Calculated properties

Calculations on Ge1 H1 Rh1 Sc1 in P4/nmm, No. 129 with r²SCAN yield a formation energy of -0.77 eV/atom.
With r²SCAN, we obtain for Cd5 Tm2 Zn2 in C2/m, No. 12 a formation energy of -0.27 eV/atom.
In the lab, ZrO2 (phase not stated) shows a formation enthalpy of -258.2 kcal/mol (298 K). Calculations on ferroelectric orthorhombic ZrO2 with r2SCAN+rVV10 yield a formation energy of -3.79 eV/atom.
With r²SCAN, we obtain for Ba1 In2 Pb2 in I4/mmm, No. 139 a formation energy of -0.44 eV/atom.